* GaIn4N5 (R3m): PBE formation energy 0.0 eV per atom
* monoclinic Ge₄N₄SO (No. 8): PBE hole mass (harmonic mean over directions) 2.124 m_e